{"compound": "gas-phase dissociative electron attachment e⁻ + Si(NMe2)(OMe) → Si(OMe)⁻ + NMe2", "method": "CCSD(T)//ωB97X-D3(BJ)", "remark": "not checked against measurements", "thermodynamic threshold energy at 0 K [eV]": 3.55}
{"compound": "gas-phase dissociative ionization e⁻ + SbH2(iPr) → SbH2⁺ + iPr + 2 e⁻", "method": "B2GP-PLYP-D3(BJ)//ωB97X-D3(BJ)", "remark": "not checked against measurements", "thermodynamic threshold energy at 0 K [eV]": 10.70}
{"compound": "gas-phase dissociative ionization e⁻ + SnMe(vinyl) → Sn(vinyl) + CH3⁺ + 2 e⁻", "method": "ωB97M-V//ωB97X-D3(BJ)", "remark": "not checked against measurements", "thermodynamic threshold energy at 0 K [eV]": 12.13}
{"compound": "O2CH⁻ formation from gaseous Co(O2CH)2 by electron-induced ion-pair dissociation, leaving Co(O2CH)⁺", "method": "B2GP-PLYP-D3(BJ)//ωB97X-D3(BJ)", "remark": "not checked against measurements", "thermodynamic threshold energy at 0 K [eV]": 9.02}
{"compound": "gas-phase dissociative electron attachment e⁻ + SiH3(dmp) → SiH2(dmp)⁻ + H", "system": "dmp: 3-dimethylaminopropyl", "method": "B2GP-PLYP-D3(BJ)//ωB97X-D3(BJ)", "remark": "not checked against measurements", "thermodynamic threshold energy at 0 K [eV]": 2.72}
{"compound": "the gas-phase ion-pair formation e⁻ + iPr-fmd → (CH3)2CHNCHN⁻ + iPr⁺ + e⁻", "system": "parent molecule: the neutral radical of the N,N'-diisopropylformamidinato ligand", "method": "r2SCAN-D4//ωB97X-D3(BJ)", "remark": "not checked against measurements", "thermodynamic threshold energy at 0 K [eV]": 8.52}
{"compound": "gas-phase dissociative electron attachment e⁻ + ZrCpF3 → ZrF3⁻ + Cp", "method": "B2GP-PLYP-D3(BJ)//ωB97X-D3(BJ)", "remark": "not checked against measurements", "thermodynamic threshold energy at 0 K [eV]": 3.30}
{"compound": "dissociative electron attachment to gas-phase ReCl3 yielding ReCl2⁻ + Cl", "method": "PBE0-D3(BJ)//ωB97X-D3(BJ)", "remark": "not checked against measurements", "thermodynamic threshold energy at 0 K [eV]": 1.29}
{"compound": "dissociative electron attachment to gas-phase BBrI2 yielding I⁻ and BBrI", "method": "ωB97M-V//ωB97X-D3(BJ)", "remark": "not checked against measurements", "thermodynamic threshold energy at 0 K [eV]": 0.44}
{"compound": "electron-induced heterolytic cleavage SnClBr2 → SnClBr⁺ + Br⁻ in the gas phase", "method": "r2SCAN-D4//ωB97X-D3(BJ)", "remark": "not checked against measurements", "thermodynamic threshold energy at 0 K [eV]": 7.84}
{"compound": "the gas-phase dissociative ionization e⁻ + BMe3(NH3) → BMe3⁺ + NH3 + 2 e⁻", "method": "r2SCAN-D4//ωB97X-D3(BJ)", "remark": "not checked against measurements", "thermodynamic threshold energy at 0 K [eV]": 9.99}
{"compound": "gas-phase ion-pair formation e⁻ + Mo(NMe2)3 → Mo(NMe2)2⁺ + NMe2⁻ + e⁻", "method": "PBE0-D3(BJ)//ωB97X-D3(BJ)", "remark": "not checked against measurements", "thermodynamic threshold energy at 0 K [eV]": 8.45}
{"compound": "gas-phase dissociative electron attachment e⁻ + AlH2(OMe) → AlH2 + OCH3⁻", "method": "CCSD(T)//ωB97X-D3(BJ)", "remark": "not checked against measurements", "thermodynamic threshold energy at 0 K [eV]": 3.47}
{"compound": "appearance of F⁺ from gaseous CFClI2 under electron impact (co-products: CClI2 + 2 e⁻)", "method": "B2GP-PLYP-D3(BJ)//ωB97X-D3(BJ)", "remark": "this method's mean absolute error is over its lab check's limit", "thermodynamic threshold energy at 0 K [eV]": 21.58}
{"compound": "gas-phase dissociative ionization e⁻ + AlMe(SiH3) → Al(SiH3)⁺ + CH3 + 2 e⁻", "method": "B2GP-PLYP-D3(BJ)//ωB97X-D3(BJ)", "remark": "not checked against measurements", "thermodynamic threshold energy at 0 K [eV]": 9.32}
{"compound": "gas-phase ion-pair formation e⁻ + InMeEt → InMe⁺ + C2H5⁻ + e⁻", "method": "CCSD(T)//ωB97X-D3(BJ)", "remark": "not checked against measurements", "thermodynamic threshold energy at 0 K [eV]": 8.49}